Calculated properties

Task: estimate the DFT (r2SCAN) result for interstitial O in a stack of monoclinic HfO2(001) between TiN(111) electrodes (1.3 Å from the electrode's outer plane at interface 2, 6.3×10¹³ per cm²) (remark: one site in one model; only its sign was checked against measurements).
Answer: shift of the metal/oxide barrier for electrons (positive toward higher effective work function) -0.01 eV

Task: estimate the DFT-PBEsol result for fluorine substituted for nitrogen in a stack of orthorhombic Hf0.5Zr0.5O2 sandwiched between TiN(111) electrodes with 5.6 extra oxygen atoms per square nanometer (1.0 Å inside the electrode from interface 1, at a site bonded to 6 Ti, 6.3×10¹³ per cm²) (remark: one site in one model; the oxide holds a little charge at the Fermi level; only its sign was checked against measurements).
Answer: shift of the metal/oxide barrier for electrons (positive toward higher effective work function) 0.03 eV

Task: estimate the hybrid DFT (HSE06) result for C on O's site in a stack of monoclinic ZrO2(010) between TiN(001) electrodes with 5.5 more O per nm² (0.8 Å from the electrode's outer plane at interface 1, at a site bonded to 1 Ti + 2 Zr, 9.2×10¹³ per cm²) (remark: one site in one model; the defect moves or rebonds away from this site; includes another atom's leaving its site; includes a wider rearrangement of the stack; only its sign was checked against measurements).
Answer: shift of the metal/oxide barrier for electrons (positive toward higher effective work function) 0.23 eV